{"formula": "Li1 Mo1 O7 P2", "sg": "P2_1", "xc": "r²SCAN+U and HSE06", "frequency of the strongest IR mode [cm-1]": 1067, "infrared intensity I_IR of the strongest IR-active phonon [km/mol]": 1488, "total IR intensity [km/mol]": 8892, "largest ω_LO among the polar modes [cm-1]": 1249}
{"formula": "CsCrV2O7", "sg": "P2/c", "xc": "r²SCAN+U and HSE06", "frequency of the strongest IR mode [cm-1]": 473, "infrared intensity I_IR of the strongest IR-active phonon [km/mol]": 1905, "total IR intensity [km/mol]": 9167, "largest ω_LO among the polar modes [cm-1]": 1037}
{"formula": "MgBr2", "sg": "P-3m1", "xc": "r²SCAN+rVV10 and r²SCAN", "frequency of the strongest IR mode [cm-1]": 208, "infrared intensity I_IR of the strongest IR-active phonon [km/mol]": 503, "total IR intensity [km/mol]": 616, "largest ω_LO among the polar modes [cm-1]": 340}
{"formula": "Br4 O1 Rb6", "sg": "R-3c", "xc": "r²SCAN+rVV10 and r²SCAN", "frequency of the strongest IR mode [cm-1]": 255, "infrared intensity I_IR of the strongest IR-active phonon [km/mol]": 642, "total IR intensity [km/mol]": 1379, "largest ω_LO among the polar modes [cm-1]": 291}
{"formula": "CuPSe4", "sg": "C2/c", "xc": "r²SCAN+rVV10 and r²SCAN", "frequency of the strongest IR mode [cm-1]": 461, "infrared intensity I_IR of the strongest IR-active phonon [km/mol]": 1115, "total IR intensity [km/mol]": 1508, "largest ω_LO among the polar modes [cm-1]": 492}
{"formula": "HfSnS4", "sg": "P2/m", "xc": "r²SCAN+rVV10 and r²SCAN", "frequency of the strongest IR mode [cm-1]": 161, "infrared intensity I_IR of the strongest IR-active phonon [km/mol]": 1385, "total IR intensity [km/mol]": 3260, "largest ω_LO among the polar modes [cm-1]": 342}
{"formula": "Ca3 O7 Si2", "sg": "P2_1/c", "xc": "r²SCAN", "frequency of the strongest IR mode [cm-1]": 957, "infrared intensity I_IR of the strongest IR-active phonon [km/mol]": 1065, "total IR intensity [km/mol]": 7605, "largest ω_LO among the polar modes [cm-1]": 1057}
{"formula": "B2AsP", "sg": "I-42d", "xc": "r²SCAN", "frequency of the strongest IR mode [cm-1]": 774, "infrared intensity I_IR of the strongest IR-active phonon [km/mol]": 77.9, "total IR intensity [km/mol]": 132, "largest ω_LO among the polar modes [cm-1]": 793}
{"formula": "Al2 F9 Sc1", "sg": "P-3m1", "xc": "r²SCAN", "frequency of the strongest IR mode [cm-1]": 608, "infrared intensity I_IR of the strongest IR-active phonon [km/mol]": 2015, "total IR intensity [km/mol]": 5093, "largest ω_LO among the polar modes [cm-1]": 769}
{"formula": "Cu3 P1 S2 Se2", "sg": "Pmn2_1", "xc": "r²SCAN", "frequency of the strongest IR mode [cm-1]": 414, "infrared intensity I_IR of the strongest IR-active phonon [km/mol]": 474, "total IR intensity [km/mol]": 1182, "largest ω_LO among the polar modes [cm-1]": 434}
{"formula": "SrHf(BO3)2", "sg": "R-3", "xc": "r²SCAN", "frequency of the strongest IR mode [cm-1]": 1228, "infrared intensity I_IR of the strongest IR-active phonon [km/mol]": 6626, "total IR intensity [km/mol]": 9958, "largest ω_LO among the polar modes [cm-1]": 1401}
{"formula": "Mg14 Mn1 Ni1 O16", "sg": "Pmmm", "xc": "r²SCAN+U and HSE06", "frequency of the strongest IR mode [cm-1]": 388, "infrared intensity I_IR of the strongest IR-active phonon [km/mol]": 5942, "total IR intensity [km/mol]": 19172, "largest ω_LO among the polar modes [cm-1]": 709}
{"formula": "La4 O8 Si1", "sg": "Pnma", "xc": "r²SCAN", "frequency of the strongest IR mode [cm-1]": 289, "infrared intensity I_IR of the strongest IR-active phonon [km/mol]": 1573, "total IR intensity [km/mol]": 11343, "largest ω_LO among the polar modes [cm-1]": 904}
{"formula": "Mg3ZnO4", "sg": "Pmmm", "xc": "r²SCAN", "frequency of the strongest IR mode [cm-1]": 382, "infrared intensity I_IR of the strongest IR-active phonon [km/mol]": 1276, "total IR intensity [km/mol]": 4885, "largest ω_LO among the polar modes [cm-1]": 687}
{"formula": "post-perovskite CaPtO3", "xc": "r²SCAN", "frequency of the strongest IR mode [cm-1]": 502, "infrared intensity I_IR of the strongest IR-active phonon [km/mol]": 1293, "total IR intensity [km/mol]": 3166, "largest ω_LO among the polar modes [cm-1]": 694}
{"formula": "A-site-ordered perovskite TbCu3Fe4O12", "xc": "r²SCAN+U and PBEsol+U", "frequency of the strongest IR mode [cm-1]": 497, "infrared intensity I_IR of the strongest IR-active phonon [km/mol]": 11640, "total IR intensity [km/mol]": 19369, "largest ω_LO among the polar modes [cm-1]": 610}
{"formula": "Co3FeS4", "sg": "P-43m", "xc": "r²SCAN+U and HSE06", "frequency of the strongest IR mode [cm-1]": 263, "infrared intensity I_IR of the strongest IR-active phonon [km/mol]": 521, "total IR intensity [km/mol]": 1417, "largest ω_LO among the polar modes [cm-1]": 373}
{"formula": "BiSnBS4", "sg": "P21", "xc": "r²SCAN+rVV10 and r²SCAN", "frequency of the strongest IR mode [cm-1]": 859, "infrared intensity I_IR of the strongest IR-active phonon [km/mol]": 836, "total IR intensity [km/mol]": 3310, "largest ω_LO among the polar modes [cm-1]": 900}
{"formula": "Bi1 In3 S4", "sg": "Cc", "xc": "r²SCAN+rVV10 and r²SCAN", "frequency of the strongest IR mode [cm-1]": 196, "infrared intensity I_IR of the strongest IR-active phonon [km/mol]": 598, "total IR intensity [km/mol]": 3574, "largest ω_LO among the polar modes [cm-1]": 315}
{"formula": "ScVO2(SeO3)2", "sg": "P21/c", "xc": "r²SCAN", "frequency of the strongest IR mode [cm-1]": 769, "infrared intensity I_IR of the strongest IR-active phonon [km/mol]": 1509, "total IR intensity [km/mol]": 9752, "largest ω_LO among the polar modes [cm-1]": 1062}
{"formula": "Ba3 In1 O6 Rh1", "sg": "R-3c", "xc": "r²SCAN", "frequency of the strongest IR mode [cm-1]": 428, "infrared intensity I_IR of the strongest IR-active phonon [km/mol]": 1657, "total IR intensity [km/mol]": 6578, "largest ω_LO among the polar modes [cm-1]": 564}
{"formula": "ZnSe2O5", "sg": "C2/c", "xc": "r²SCAN", "frequency of the strongest IR mode [cm-1]": 528, "infrared intensity I_IR of the strongest IR-active phonon [km/mol]": 1548, "total IR intensity [km/mol]": 4855, "largest ω_LO among the polar modes [cm-1]": 910}
{"formula": "Ba2 Ca1 O6 Te1", "sg": "Fm-3m", "xc": "r²SCAN", "frequency of the strongest IR mode [cm-1]": 650, "infrared intensity I_IR of the strongest IR-active phonon [km/mol]": 2567, "total IR intensity [km/mol]": 6873, "largest ω_LO among the polar modes [cm-1]": 731}
{"formula": "KAlSi3O8", "sg": "P-1", "xc": "r²SCAN", "frequency of the strongest IR mode [cm-1]": 1041, "infrared intensity I_IR of the strongest IR-active phonon [km/mol]": 1800, "total IR intensity [km/mol]": 8790, "largest ω_LO among the polar modes [cm-1]": 1206}
{"formula": "Ga1 O3 Si1", "sg": "P-31m", "xc": "r²SCAN", "frequency of the strongest IR mode [cm-1]": 624, "infrared intensity I_IR of the strongest IR-active phonon [km/mol]": 2704, "total IR intensity [km/mol]": 4229, "largest ω_LO among the polar modes [cm-1]": 942}
{"formula": "Bi2 Se5 Sr2", "sg": "P-3m1", "xc": "r²SCAN+rVV10 and r²SCAN", "frequency of the strongest IR mode [cm-1]": 103, "infrared intensity I_IR of the strongest IR-active phonon [km/mol]": 1149, "total IR intensity [km/mol]": 2807, "largest ω_LO among the polar modes [cm-1]": 212}
{"formula": "SrTiGe2O7", "sg": "C2", "xc": "r²SCAN", "frequency of the strongest IR mode [cm-1]": 698, "infrared intensity I_IR of the strongest IR-active phonon [km/mol]": 1958, "total IR intensity [km/mol]": 11690, "largest ω_LO among the polar modes [cm-1]": 894}
{"formula": "S2 Si1", "sg": "P2_1/c", "xc": "r²SCAN+rVV10 and r²SCAN", "frequency of the strongest IR mode [cm-1]": 480, "infrared intensity I_IR of the strongest IR-active phonon [km/mol]": 441, "total IR intensity [km/mol]": 1137, "largest ω_LO among the polar modes [cm-1]": 623}
{"formula": "Ba2 F2 Se3 Sn1", "sg": "Pnma", "xc": "r²SCAN+rVV10 and r²SCAN", "frequency of the strongest IR mode [cm-1]": 230, "infrared intensity I_IR of the strongest IR-active phonon [km/mol]": 685, "total IR intensity [km/mol]": 1877, "largest ω_LO among the polar modes [cm-1]": 319}
{"formula": "Co2 Sb2 Sc1 V1", "sg": "Pmn2_1", "xc": "r²SCAN", "frequency of the strongest IR mode [cm-1]": 275, "infrared intensity I_IR of the strongest IR-active phonon [km/mol]": 636, "total IR intensity [km/mol]": 3854, "largest ω_LO among the polar modes [cm-1]": 336}
{"formula": "SrCrTeO6", "sg": "P-31c", "xc": "r²SCAN and HSE06", "frequency of the strongest IR mode [cm-1]": 445, "infrared intensity I_IR of the strongest IR-active phonon [km/mol]": 2085, "total IR intensity [km/mol]": 6546, "largest ω_LO among the polar modes [cm-1]": 727}
{"formula": "B5 Ca1 F3 O7", "sg": "Cmc2_1", "xc": "r²SCAN", "frequency of the strongest IR mode [cm-1]": 1025, "infrared intensity I_IR of the strongest IR-active phonon [km/mol]": 2298, "total IR intensity [km/mol]": 12656, "largest ω_LO among the polar modes [cm-1]": 1500}